Simulation summary

Task: estimate the rev-vdW-DF2 result for surface-bound CHCHCHCCH on aluminum-terminated θ-CuAl2(001).
Answer: minimum bond length from adsorbed-species carbon to surface aluminum 1.96 Å, max. C-H bond length (adsorbate) 1.11 Å and length of the longest C-C bond within the adsorbed species 1.45 Å